r²SCAN with semicore states predicts that a Zn atom (bonded to 4 O at 1.91 to 2.18 Å) in InGaZnO₄ in a low-density amorphous state at 4.75 g/cm³ (defect-free, quenched sample 7) (remark: such values missed their lab check; a learned potential made the glass) has a nuclear quadrupole coupling constant C_Q of ⁶⁷Zn of 27.1 MHz.